- cubic BaF<sub>2</sub>(110) on top of orthorhombic MgB<sub>7</sub>(011): r2SCAN+rVV10 work of separation 0.935 J/m², shortest distance across 1.90 Å, interface dipole -1.83 eV
- cubic CoGa(110) on top of rhombohedral KNdTe<sub>2</sub>(0001): r2SCAN+rVV10 (remark: this method failed a lab check: work of separation) work of separation 0.353 J/m²
- I4/mmm In(110) on R-3c LaCuO3(01-12), fit 2: r2SCAN+rVV10 work of separation 3.48 J/m², shortest distance across 2.09 Å, contact potential -2.27 eV
- Mg<sub>2</sub>ZnO<sub>3</sub> in P-3m1, trigonal: DFT (r2SCAN) density 4.77 g/cm³, energy above competing phases 33 meV/atom, cohesive energy 4.73 eV/atom
- hexagonal TiB<sub>2</sub>(0001) on top of fcc Cu(111), lattice match 3: r2SCAN+rVV10 work of separation 4.34 J/m², shortest distance across 2.42 Å, contact potential -0.0583 eV
- fcc Ag(111) on top of orthorhombic ScAlN<sub>2</sub>(100) [wurtzite (11-20)]: r2SCAN+rVV10 (remark: this method failed a lab check: work of separation) work of separation 1.28 J/m²
- SnSe(100) (Pnma)/rhombohedral RbLuS<sub>2</sub>(10-14) heterointerface: r2SCAN+rVV10 with HSE06 band edges valence offset (film less substrate) 0.937 eV, conduction offset (film less substrate) -1.31 eV
- LaRuSi in P4/nmm, tetragonal: DFT (r2SCAN) bulk modulus 70 GPa
- Ag(111) on Ti-ended orthorhombic perovskite-structured CaTiO<sub>3</sub>(010): r2SCAN+rVV10 (remark: this method failed a lab check: a work of adhesion's change between two substrates) work of separation 0.850 J/m², work of adhesion (at most twice the metal's surface energy) 0.853 J/m², contact angle 108 degrees
- cubic AlP(100)/tetragonal HfO<sub>2</sub>(001) heterointerface: r2SCAN+rVV10 with HSE06 band edges valence offset (film less substrate) 3.46 eV, conduction offset (film less substrate) -0.576 eV
- bcc Na(111) on top of antifluorite Na<sub>2</sub>Te(111): r2SCAN+rVV10 shortest distance across 3.18 Å, interface dipole 0.627 eV
- hexagonal Ti(0001) on top of fluorite-type NiSi<sub>2</sub>(111): r2SCAN+rVV10 work of separation 3.91 J/m², shortest distance across 2.46 Å, contact potential 0.126 eV
- Tl(0001) on SiO<sub>2</sub>(110) (rutile type): r2SCAN+rVV10 spacing 2.38 Å
- orthorhombic BaSiN<sub>2</sub>(010)/tetragonal CuGaSe<sub>2</sub>(110) heterointerface: r2SCAN+rVV10 with HSE06 band edges valence offset (film less substrate) 0.719 eV, conduction offset (film less substrate) 3.49 eV
- tetragonal LaOCl(001) on top of cubic BaSnO<sub>3</sub>(100), lattice match 2: r2SCAN+rVV10 work of separation 0.349 J/m², shortest distance across 2.91 Å, interface dipole -0.340 eV
- zinc-blende AlSb(110) on top of monoclinic As<sub>2</sub>Se<sub>3</sub>(010): r2SCAN+rVV10 work of separation 0.441 J/m², shortest distance across 2.52 Å, interface dipole 0.0905 eV
- cubic KMgF<sub>3</sub>(100)/tetragonal CuInSe<sub>2</sub>(110) heterointerface, lattice match 2: r2SCAN+rVV10 with HSE06 band edges valence offset (film less substrate) -4.52 eV, conduction offset (film less substrate) 4.53 eV
- W(110) on N-ended TaN(11−21) (ε-TaN type): r2SCAN+rVV10 work of separation 3.87 J/m², work of adhesion (at most twice the metal's surface energy) 3.87 J/m², contact angle 90.6 degrees, spacing 1.18 Å
- hexagonal Zr(10-10)/tetragonal Zr<sub>3</sub>GeO<sub>8</sub>(001) interface: r2SCAN+rVV10 with HSE06 band edges (remark: this method failed a lab check: a barrier's change between two metals on one substrate) electron barrier 1.35 eV, hole barrier 4.36 eV
- I41/amd Sn(110) on P63/mmc Ti3SiC2(10-12), fit 3: r2SCAN+rVV10 work of separation 1.80 J/m², shortest distance across 2.21 Å, contact potential -0.0948 eV
- I4/m Ga2Te5(121) on F-43m InP(100): r2SCAN+rVV10 with HSE06 band edges valence offset (film less substrate) -0.327 eV, conduction offset (film less substrate) -0.214 eV
- rhombohedral Pt<sub>2</sub>Te<sub>3</sub>(0001)/rock-salt MgO(100) interface: r2SCAN+rVV10 with HSE06 band edges (remark: this method failed a lab check: a barrier's change between two metals on one substrate) electron barrier 4.61 eV, hole barrier 2.08 eV
- Al<sub>0.9375</sub>Ga<sub>0.0625</sub>As<sub>0.3125</sub>Sb<sub>0.6875</sub>–In<sub>0.0625</sub>Al<sub>0.9375</sub>As<sub>0.0625</sub>Sb<sub>0.9375</sub> heterointerface on a (001) GaSb substrate: HSE06 + SOC electron barrier from the first layer into the second 0.168 eV, hole barrier from the first layer into the second -0.0945 eV, calculated first layer's gap 1.36 eV, calculated second layer's gap 1.43 eV
- vertical CaI<sub>2</sub>/PtO<sub>2</sub> heterostructure of monolayers: r2SCAN+rVV10 with HSE06 band edges (remark: this method failed a lab check: barrier for holes) hole barrier from the lower sheet into the upper -1.11 eV
- fcc Au(100)/cubic PrN(100) interface: r2SCAN+rVV10 with HSE06 band edges (remark: this method failed a lab check: a barrier's change between two metals on one substrate; 4f levels left out) electron barrier -0.176 eV, hole barrier 0.594 eV
- cubic MgAg(110) on top of tetragonal ZrO<sub>2</sub>(001), lattice match 2: r2SCAN+rVV10 shortest distance across 2.03 Å, interface dipole 0.344 eV
- P-3m1 TiS2(0001) on Fd-3m Ge(111): r2SCAN+rVV10 work of separation 0.958 J/m², shortest distance across 2.39 Å, interface dipole 1.10 eV
- monoclinic HfZrO<sub>4</sub>(001) [ferroelectric hafnia (100)] on top of scheelite-type HfGeO<sub>4</sub>(001): r2SCAN+rVV10 work of separation 3.20 J/m², shortest distance across 2.13 Å, interface dipole 0.199 eV
- trigonal MgI<sub>2</sub>(0001)/rhombohedral RbTbS<sub>2</sub>(0001) heterointerface: r2SCAN+rVV10 with HSE06 band edges (remark: 4f levels left out) valence offset (film less substrate) -3.86 eV, conduction offset (film less substrate) -2.85 eV
- P21/c Ba2TiO4(010) on C2/m Al2O3(100): r2SCAN+rVV10 with HSE06 band edges valence offset (film less substrate) 1.39 eV, conduction offset (film less substrate) 0.521 eV
- rhombohedral YI<sub>3</sub>(0001) on top of cubic Si(111): r2SCAN+rVV10 shortest distance across 2.72 Å
- P4/nmm AgLaOS(001) on Fm-3m MgO(100), fit 2: r2SCAN+rVV10 with HSE06 band edges valence offset (film less substrate) 2.10 eV, conduction offset (film less substrate) -2.20 eV